Simulation summary

Calculations on C on Si's site near Si on Hf's site in Hf2 Si1 (#140) with r2SCAN (remark: not checked against measurements) yield a defect formation energy relative to the lowest-energy C site at the Hf-rich limit where a native defect becomes spontaneous of 6.22 eV, a defect formation energy relative to the lowest-energy C site at the Si-rich limit where a native defect becomes spontaneous of 2.04 eV and a relative formation energy of C (most stable site = 0) at chemical potentials midway between the two limits of 3.15 eV.